At the r2SCAN+rVV10 level, Ruddlesden-Popper-type Ba₄Zr₃O₁₀ ((001) film at -2% biaxial strain, space group Cmce) (remark: not checked against measurements; the Ruddlesden-Popper cell can't hold tilts that may lower it) shows a mean bond length of Ba of 2.876 Å, a shortest bond of Ba of 2.666 Å, an effective coordination number of Ba of 9.9, a largest displacement of Ba from its ideal site of 0.08 Å, a mean bond length of Zr of 2.083 Å and a shortest bond of Zr of 2.062 Å.

According to r2SCAN+rVV10, Hf₀.₅Zr₀.₅O₂:Ba (3.12 cat%) in the monoclinic P21/c phase with compensating V_O on 1.56% of sites (clamped to the polar phase's (111) plane at +3% biaxial strain, in its own lowest orientation, one quasi-random Zr16Hf15BaO63 cell) has a mean bond length of Ba of 2.581 Å.

At the r2SCAN+rVV10 level, (La, N) co-substituted perovskite BaTiO₃ (1 La on Ba sites and 1 N on O sites per 8 formula units) (lowest arrangement found, stress-free, space group Cm) (remark: not checked against measurements) shows a mean bond length of Ba of 2.830 Å, a shortest bond of Ba of 2.740 Å, an effective coordination number of Ba of 11.9, a largest displacement of Ba from its ideal site of 0.11 Å, a mean bond length of La of 2.727 Å and a shortest bond of La of 2.584 Å.